Simulation summary

GGA-PBEsol gives alpha-trilithium nitride (+2% biaxial strain in the (0001) plane) (remark: doubtful: two programs disagree under PBEsol) a minimum optical phonon frequency ω<sub>min</sub> at the Γ point (imaginary modes negative) of -37.59 cm^-1.
SCAN predicts that zinc telluride (ZnTe) (space group #62) (at 1 GPa) has a calculated min. direct gap of 1.804 eV. In the lab, ZnTe (F-43m) at ambient pressure shows a band gap of 2.26 eV (298 K).
r²SCAN gives ordered Ba<sub>1.5</sub>Sr<sub>0.5</sub>GeO<sub>3</sub> (space group #164) a hole conductivity effective mass (directional harmonic mean) of 1.058 m_0.
SevenNet-l3i5 (machine-learned potential) predicts that Sr2ScNbO6 (space group Fm-3m) (remark: without LO-TO splitting) has an ω<sub>max</sub>(Γ) of 822 cm^-1.
LDA (VWN) predicts that Bi<sub>2</sub>ClGdO<sub>4</sub> (space group #123) (-2% biaxial strain in the (001) plane) has a net magnetic moment μ of 0.9 Bohr magnetons per atom.
GGA-PBEsol predicts that Rb<sub>2</sub>TiWN<sub>4</sub> (rubidium titanium tungsten nitride) (space group #82) has a cell volume per atom of 18 Å3/atom.
LDA predicts that Br<sub>2</sub>CdO<sub>2</sub>Sn<sub>2</sub> (space group #12) has a calculated band gap E<sub>g</sub> of 1.8 eV.
GW (G0W0@PBEsol) predicts that C<sub>6</sub>H<sub>2</sub>Br<sub>2</sub>N<sub>2</sub>O (space group #19) has a calculated min. direct gap of 4.161 eV.